First-principles data

Crystal	Space group	System	Functional	Remark	Result
HfNbSe4	-	sheet, in-plane uniaxial ε = +0.5%, ⊥ shortest lattice translation	PBEsol+SOC	doubtful	near-Fermi-level density of states (DOS, window half-width ≈ 0.2 eV) 0.430 states/eV per atom
manganese telluride	P63/mmc	under biaxial strain of +0.5% in the (11-20) plane	PBE+rVV10L	doubtful	near-Fermi-level density of states (DOS, window half-width ≈ 0.2 eV) 0.346 states/eV per atom
HfZrTiN3	Imm2	-	DFT-LDA	-	near-Fermi-level density of states (DOS, window half-width ≈ 0.2 eV) 0.377 states/eV per atom
1T-TiSe2	P-3m1	-	DFT-LDA	-	near-Fermi-level density of states (DOS, window half-width ≈ 0.2 eV) 0.320 states/eV per atom; mean Fermi velocity ⟨vF⟩ 4.533 10⁵ m/s
TiSnS2Se2	C2/m	+2% strain applied along the [010] axis	DFT (PBEsol)	-	near-Fermi-level density of states (DOS, window half-width ≈ 0.2 eV) 0.281 states/eV per atom
TaW	P2/m	+1% strain along the [100] axis, no transverse cell relaxation	r2SCAN meta-GGA	-	near-Fermi-level density of states (DOS, window half-width ≈ 0.2 eV) 0.736 states/eV per atom; energy relative to the unstrained structure 1.748 meV/atom; stress along the uniaxial loading direction (positive for tension) 3.251 GPa
AuZnGa	F-43m	-	r2SCAN meta-GGA	-	near-Fermi-level density of states (DOS, window half-width ≈ 0.2 eV) 0.321 states/eV per atom; mean Fermi velocity ⟨vF⟩ 12.61 10⁵ m/s; G_VRH 10.72 GPa; VRH-averaged elastic modulus E 31.02 GPa; elastic tensor component C11 104.3 GPa; elastic tensor component C12 92.66 GPa
Pt2ZnCoO4	P2/m	under biaxial strain of -3% in the (100) plane	DFT (PBEsol)	-	near-Fermi-level density of states (DOS, window half-width ≈ 0.2 eV) 0.584 states/eV per atom; energy relative to the unstrained structure 26.02 meV/atom; direction-averaged in-plane stress σip (positive for tension) -13.02 GPa